When Mg7NiO8 (P4/mmm) is calculated with r²SCAN+U, the share of the positive part of the expansion at 300 K that modes with a negative Grüneisen parameter cancel, by r2SCAN+U is 0.00 % and the mean linear thermal expansion at 300 K in the full quasi-harmonic approximation by r2SCAN+U is 10.9 10⁻⁶/K.

When Ba3NiTa2O9 (P-3m1) is calculated with r²SCAN+U, the share of the positive part of the expansion at 300 K that modes with a negative Grüneisen parameter cancel, by r2SCAN+U is 0.00 % and the mean linear thermal expansion at 300 K in the full quasi-harmonic approximation by r2SCAN+U is 9.7 10⁻⁶/K.

We ran r²SCAN+U on orthorhombic Ni3(AsO4)2 and found that its share of the positive part of the expansion at 300 K that modes with a negative Grüneisen parameter cancel, by r2SCAN+U is 0.00 % and its mean linear thermal expansion at 300 K in the full quasi-harmonic approximation by r2SCAN+U is 7.5 10⁻⁶/K.

We ran r²SCAN+U on V25O32 (P1) and found that its share of the positive part of the expansion at 300 K that modes with a negative Grüneisen parameter cancel, by r2SCAN+U is 1 % and its mean linear thermal expansion at 300 K in the full quasi-harmonic approximation by r2SCAN+U is 6.5 10⁻⁶/K.

We ran r²SCAN+U on CaCrO3 (Pnma) and found that its share of the positive part of the expansion at 300 K that modes with a negative Grüneisen parameter cancel, by r2SCAN+U is 0.00 % and its mean linear thermal expansion at 300 K in the full quasi-harmonic approximation by r2SCAN+U is 9.1 10⁻⁶/K.

When Cu7Mn11O24 (P1) is calculated with r²SCAN+U, the share of the positive part of the expansion at 300 K that modes with a negative Grüneisen parameter cancel, by r2SCAN+U is 0.00 %, the mean linear thermal expansion at 300 K in the full quasi-harmonic approximation by r2SCAN+U is 8.7 10⁻⁶/K and the product of Young's modulus and the square of r2SCAN+U's mean linear expansion at 300 K is 11.1 J/(m³ K²).